DFT results

When ordered GaTe0.25Se0.75 (P63mc) is calculated with r²SCAN, the density is 4.92 g/cm³, the energy above competing phases is 25 meV/atom and the cohesive energy is 3.26 eV/atom.
When CuCd2InS4 (I-42m) is calculated with r2SCAN+rVV10, the density is 4.82 g/cm³, the energy above competing phases is 10 meV/atom and the cohesive energy is 3.41 eV/atom.
When MgHg3S4 (I-42m) is calculated with r²SCAN, the density is 6.25 g/cm³, the energy above competing phases is 38 meV/atom and the cohesive energy is 2.41 eV/atom.
We ran r2SCAN+rVV10 on ordered Ga0.25Al0.75Sb (P-43m) and found that its density is 4.56 g/cm³, its energy above competing phases is 2 meV/atom and its cohesive energy is 3.41 eV/atom.
We ran r2SCAN+rVV10 on Cu5Si (P-62m) and found that its density is 8.40 g/cm³, its energy above competing phases is 13 meV/atom, its cohesive energy is 4.31 eV/atom and its states at Fermi level is 0.31 per eV per atom. In the lab, Cu5Si (cubic, P4332) shows a density of 7.9 g/cm³.
When Sc2Pt (Pnma) is calculated with r²SCAN, the density is 7.76 g/cm³, the energy above competing phases is -57 meV/atom, the cohesive energy is 5.62 eV/atom and the states at Fermi level is 0.96 per eV per atom.
When BaPd5As2 (Immm) is calculated with r²SCAN, the density is 8.98 g/cm³, the energy above competing phases is 27 meV/atom, the cohesive energy is 4.15 eV/atom and the states at Fermi level is 0.66 per eV per atom.
We ran r2SCAN+U on HfV3O9 (Cc) and found that its density is 3.61 g/cm³ and its energy above competing phases is 51 meV/atom.
When Hg2Mo2O7 (P2/c) is calculated with r²SCAN, the density is 6.98 g/cm³, the energy above competing phases is -4 meV/atom and the cohesive energy is 4.55 eV/atom.
When MnZnSb (P21/m) is calculated with r²SCAN, the density is 7.09 g/cm³, the energy above competing phases is 38 meV/atom and the states at Fermi level is 0.40 per eV per atom. Experimentally, MnZnSb (ZrSiSe type, P4/nmm) has a density of 7.11 g/cm³ (refined occupancies Mn 0.889, Zn 0.942, X-ray diffraction).
We ran r2SCAN+rVV10 on Mg3P2 (Ia-3) (ISPIN = 1) and found that its density is 2.08 g/cm³ and its cohesive energy is 3.32 eV/atom. When Mg3P2 (anti-Mn2O3 type, Ia-3) is measured, the density is 2.06 g/cm³ (298 K).
When Gd5Ru2O12 (C2/m) is calculated with r²SCAN, the density is 7.59 g/cm³, the energy above competing phases is -27 meV/atom and the cohesive energy is 6.44 eV/atom.
When La4NiSi5O18 (Pm) is calculated with r²SCAN, the density is 4.28 g/cm³, the energy above competing phases is 120 meV/atom and the cohesive energy is 6.43 eV/atom.
When Fe2Al5 (C2/m) is calculated with r²SCAN, the density is 4.08 g/cm³, the cohesive energy is 4.07 eV/atom and the states at Fermi level is 0.375 per eV per atom. Experimentally, Fe2Al5 (orthorhombic, Cmcm) has a density of 4.11 g/cm³.
We ran DFT-LDA on NaMo6Se8 (R-3) and found that its density is 6.95 g/cm³, its energy above competing phases is 31 meV/atom and its states at Fermi level is 0.60 per eV per atom.
We ran r²SCAN on PrFe2Ge2 (I4/mmm) and found that its density is 7.43 g/cm³, its energy above competing phases is 18 meV/atom and its states at Fermi level is 0.47 per eV per atom.